Calculated properties

Within DD-RSH-CAM, F on O's site in α-NbO2 in I41/a (on the 16f site with 3 Nb neighbours at a mean 2.08 Å) (remark: a lower state may be missing; a less sure level; may be too shallow; this method missed its lab check on levels) is found to have a zero phonon line (hole capture at charge 0) of 1.13 eV, a relaxation energy (hole capture at charge 0) of 0.53 eV, a mean phonon energy (hole capture at charge 0) of 76 meV, a lower bound on the Huang Rhys factor (hole capture at charge 0) of 7.0, a classical barrier to nonradiative capture (hole capture at charge 0) of 0.17 eV and an emission peak if radiative (hole capture at charge 0) of 0.61 eV. Within DD-RSH-CAM, vanadium on the Y site in YAG (YAG) in Ia-3d (remark: this method missed its lab check on levels) is found to have a zero phonon line (hole capture at charge -1) of 5.35 eV, a relaxation energy (hole capture at charge -1) of 1.35 eV, a mean phonon energy (hole capture at charge -1) of 70 meV, a lower bound on the Huang Rhys factor (hole capture at charge -1) of 19.4, a classical barrier to nonradiative capture (hole capture at charge -1) of 2.96 eV and an emission peak if radiative (hole capture at charge -1) of 4.00 eV.